First-principles data

Task: estimate the r2SCAN+rVV10 result for the reaction O-In(NMe2)2* + H2O → O-In(NMe2)(OH)* + HNMe2 (co-reactant's ligand exchange; following O-H* + In(NMe2)3 → O-In(NMe2)2* + HNMe2; the grafted In is bonded to one O and two OH of the surface) on hydroxylated β-Ga2O3(010), with 5.8 terminal OH and 5.8 bridging OH per nm² (1.37 nm² cell) (remark: the saddle covers only a later part of the step).
Answer: q_Bader of the reacting In atom at the TS 1.87 e, q_Bader of the reacting N atom at the TS -1.14 e, q_Bader of the reacting O atom at the TS -1.28 e and q_Bader of the reacting H atom at the TS 0.47 e

Q: What does r2SCAN+rVV10 give for the reaction NH3(g) → NH2* + H* (dissociative adsorption; NH2 goes to the In adatom and H to the N rest atom) at an adatom and the nearest rest atom (bare In and bare N) on clean (2×2)-reconstructed InN(000-1) with indium adatoms (1.30 nm² cell)?
A: The q_Bader of the reacting In atom at the TS is 1.43 e and the q_Bader of the reacting H atom at the TS is 0.49 e.

Q: What does r2SCAN+rVV10 give for the reaction O-InMe2* + MeOH → O-InMe(OMe)* + CH4 (co-reactant's ligand exchange; following O-H* + InMe3 → O-InMe2* + CH4; the grafted In is bonded to one O and one OH of the surface) on hydroxylated α-cristobalite SiO2(101) (single silanols, 4.9 OH/nm²) (1.63 nm² cell) (remark: charges from the smooth valence density)?
A: The QTAIM charge on the reacting In atom at the transition state is 1.63 e and the QTAIM charge on the reacting C atom at the transition state is -0.42 e.